GW (G0W0 from PBE) predicts that rock-salt calcium selenide (No. 225) has a calculated min. direct gap of 4.404 eV. In experiments on CaSe (Fm-3m), the smallest direct gap is 4.9 eV (NaCl type, single crystal, 2 K, direct gap at X point). PBE+D3(BJ) gives AuInTe<sub>2</sub> (No. 156) (remark: doubtful) an average v<sub>F</sub> of 3.300 10⁵ m/s. PBEsol predicts that Ta<sub>2</sub>HfC<sub>3</sub> (No. 139) has an ab-plane ρ × λ of 9.383 10⁻¹⁶ Ω m², a c-axis resistivity–mean free path product of 8.601 10⁻¹⁶ Ω m², a Voigt-Reuss-Hill Poisson ratio ν<sub>VRH</sub> of 0.213, a longitudinal wave speed c<sub>L</sub> in a polycrystal of 6.598 km/s, a polycrystalline shear wave velocity of 3.985 km/s and a θ<sub>D</sub> from the mean sound velocity of 584.0 K. PBEsol predicts that hcp cobalt (No. 194) (at a pressure of 20 GPa) (remark: without LO-TO splitting) has a highest Γ-point phonon frequency of 329 1/cm. PBE predicts that RbAu (Pm-3m) (+0.75% biaxial strain in the (001) plane) has a calculated min. direct gap of 1.871 eV. PBE gives Mn<sub>3</sub>Cu<sub>3</sub>CdAl<sub>5</sub> (No. 99) a calculated band-gap energy of 0.0 eV. vdW-DF2 gives ZnSnO<sub>2</sub> (No. 99) a calculated band-gap energy of 1.5 eV. r²SCAN gives KLaHf<sub>2</sub>O<sub>6</sub> (No. 38) a ΔE<sub>f</sub> of -3.5 eV atom⁻¹.